one H2 molecule on free-standing graphene with a 16-atom hole (four rings, fused as in pyrene) whose 10 rim atoms are replaced by O by HSE06-D3(BJ) on r²SCAN+rVV10 geometries (remark: r2SCAN+rVV10 missed its lab check on the few such cases measured) => adsorption energy (in its physisorption well, negative if bound) -0.049 eV
one O2 molecule on free-standing monolayer 1H-MoS2 with one Mo vacancy by RPBE-D3(0) on r²SCAN+rVV10 geometries (remark: r2SCAN+rVV10 missed its lab check on the few such cases measured; the molecule can also react with the sheet) => adsorption energy (in its physisorption well, negative if bound) -0.081 eV